| formula | space group | case | method | remark | result |
|---|---|---|---|---|---|
| WMo | Cmme | - | GGA-PBEsol | - | average volume per atom 15.5 A^3/atom |
| MoW2Ta2 | I4mm | +3% biaxial strain in the (001) plane, other dimensions held | GGA-PBE | - | total energy per atom referenced to zero strain 50.92 meV/atom; avg. in-plane stress (+ = tension) 15.30 GPa |
| NiRuSi2 | Pmn2_1 | - | PET-OMat-S (machine-learned potential) | - | polycrystalline shear modulus in the Voigt-Reuss-Hill approximation 96.27 GPa; isotropic Young's modulus in the Voigt–Reuss–Hill (VRH) scheme 247.2 GPa; Voigt-Reuss-Hill Poisson ratio ν_VRH 0.284; vL (polycrystal) 6.793 km/s; polycrystalline transverse sound velocity 3.734 km/s; elastic Debye temperature θD 527.2 K |
| Pb4SeTe3 | P3m1 | - | WC | - | effective mass of electrons 0.27 m_0 |
| AlGa3In2P6 | Cm | - | GGA-PBEsol | - | reciprocal of the direction-averaged inverse hole effective mass 0.256 m_0 |
| Ta2Se8I | I422 | +1.6% biaxial strain in the (001) plane | GGA-PBE | - | total energy per atom referenced to zero strain 0.823 meV/atom; avg. in-plane stress (+ = tension) 0.494 GPa |
| TiGeSiO6 | P2 | - | r²SCAN | - | average volume per atom 16.6 A^3/atom |
| VCoRbO4 | Pna2_1 | - | r²SCAN | - | maximum spin magnetic moment on a single atom 2.590 μB |
| VTi3Si4 | Pmmm | - | MACE-MPA-0 (machine-learned potential) | - | formation energy -0.47 eV/atom |
| Sn3Ge3Si2 | P3m1 | - | GGA-PBE | - | unit cell dimension a 4.228 angstrom; length of lattice vector c 14.10 angstrom; volumetric mass density 4.794 g cm⁻³; ⟨dNN⟩ 2.560 angstrom |
| Zn3CdO4 | P3m1 | +3% uniaxial strain along [0001] | PET-OMAD-S+D3(BJ) (machine-learned potential) | without LO-TO splitting | top zone-centre optical mode 583 1/cm |
| NaRbHI | P4mm | +1% uniaxial strain along [001] | GGA-PBE | - | unit cell dimension a 4.336 angstrom; length of lattice vector c 7.531 angstrom; volumetric mass density 2.773 g cm⁻³; ⟨dNN⟩ 2.688 angstrom; minimum first-shell distance around H 2.204 angstrom; longest H bond length in the first coordination shell 2.204 angstrom |